First-principles data

LaYP2 [R-3m] was studied in MS-PBEl (remark: doubtful: it includes the strain energy of another functional's geometry), where its enthalpy of formation equals -1.7 eV per atom.

monoclinic ZnCsI3 (001) [C2/m] (12.3 Å film) was studied in DFT-LDA, where its conduction band minimum below the vacuum level equals 2.2 eV.

Within GGA-PBEsol, monoclinic AlCsTe2 [C2/c] is found to have a lowest optical-branch frequency at the BZ center (negative for an imaginary mode) of 23.43 cm⁻¹.

Within GGA-PBEsol, monoclinic CoLa4Cl5 [C2/m] is found to have a lowest optical-branch frequency at the BZ center (negative for an imaginary mode) of 34.81 cm⁻¹.

Within GGA-PBEsol, cubic Mg6Si2N [Fm-3m] is found to have a compression modulus of 66 GPa.

V_{Sb} (q = 0) (site 1 of 3) in rhombohedral ordered In0.2Ga0.8P0.4Sb0.6 [R3m] (30-atom cell) was studied in MS0, where its density of states within about 0.4 eV of the Fermi energy equals 0.198 states/eV per atom.

Within GGA-PBEsol, tetragonal GaLa5Se4 [I4/m] is found to have a C33 of 176.5 GPa, a C44 of 20.10 GPa, a Poisson's ratio (Hill) of 0.283, an aggregate compressional wave velocity V_P of 4.275 km/s, an aggregate shear-wave velocity V_S of 2.353 km/s and a Debye temperature derived from elastic moduli of 257.6 K.

Within r2SCAN meta-GGA, W_{Al} in cubic AlCo2Ta [Fm-3m] (1 in 8) is found to have a density of states within about 0.4 eV of the Fermi energy of 0.233 states/eV per atom, a spin polarisation of the electronic states near the Fermi level of 94.58 %, a total magnetization of the cell of 19 μB and a highest spin magnetic moment among all atomic sites of 1.391 μB.